Calculated properties

At the r²SCAN level, PrPdCd (space group P-62m) shows a free-carrier plasma frequency of 3.4 eV, a root-mean-square Fermi velocity of 0.39 ×10⁶ m/s, a DOS at E_F summed over both spin channels of 0.69 per eV per atom, an electron–phonon mass-enhancement parameter λ of 0.51, a λ_tr of 0.50 and a phonon energy at 50% of the integrated transport EPC strength λ_tr of 10 meV.